{"compound": "ScAlGe", "space_group": "P4/nmm", "system": "(100) surface, 3.9 Å film", "method": "r²SCAN", "work function [eV]": 4.00}
{"compound": "Nb2Ni7", "space_group": "C2/m", "system": "(001) surface, 17.6 Å film", "method": "HSE", "work function [eV]": 4.94}
{"compound": "NbMoN", "space_group": "P4/nmm", "system": "(100) surface, 9.2 Å film", "method": "GGA-PBEsol", "work function [eV]": 3.90}
{"compound": "NbIr", "system": "(101) film, about 9 Å thick, with Mn for the outermost Nb", "method": "r²SCAN", "work function [eV]": 4.47}
{"compound": "Ti4CuZn", "system": "(110) surface slab, ~10 Å thick, outermost Cu replaced by Ag", "method": "HSE", "remark": "doubtful: the cells may be in different spin or electronic states, so their differences needn't come from the stated change", "work function [eV]": 3.86}
{"compound": "NpAl4", "space_group": "Imma", "system": "(100) surface, slab thickness = 4.4 Å", "method": "PBEsol+SOC", "remark": "not the ground state", "work function [eV]": 3.74}
{"compound": "WPt2Ni", "space_group": "I4/mmm", "system": "(100) surface, slab thickness = 7.6 Å", "method": "LDA", "work function [eV]": 5.34}
{"compound": "Mg3YCu3", "space_group": "P63/m", "system": "(0001) surface, slab thickness = 8.7 Å", "method": "SOGGA", "work function [eV]": 3.66}
{"compound": "MgSc2Hf", "space_group": "P4/mmm", "system": "(110) surface, 11.3 Å film", "method": "GGA-PBEsol", "work function [eV]": 3.52}
{"compound": "TaNi3", "system": "(0001) surface slab, ~13 Å thick, outermost Ni replaced by Co", "method": "r²SCAN", "remark": "doubtful", "work function [eV]": 5.15}
{"compound": "L21 ThAu2In", "system": "(110) surface, slab thickness = 5.0 Å", "method": "r2SCAN+SOC", "work function [eV]": 3.84}
{"compound": "SrCa3Rh", "space_group": "P-1", "system": "(001) surface, 14.1 Å film", "method": "r2SCAN+SOC", "work function [eV]": 2.62}
{"compound": "Sc3RuPt2", "space_group": "P4/mmm", "system": "(110) surface, slab thickness = 4.6 Å", "method": "HSE", "work function [eV]": 3.76}
{"compound": "CeFe2P2", "space_group": "I4/mmm", "system": "(100) surface, slab thickness = 5.7 Å", "method": "r²SCAN", "work function [eV]": 4.02}
{"compound": "Sr2Ni3", "space_group": "P-3m1", "system": "(11-20) surface, slab thickness = 8.1 Å", "method": "HSE", "work function [eV]": 2.68}
{"compound": "ScPd2Sn", "system": "(10-10) surface slab, about 12 Å thick, orientation given in the ordered crystal's axes, with nickel in place of the outermost palladium", "method": "HSE", "work function [eV]": 3.75}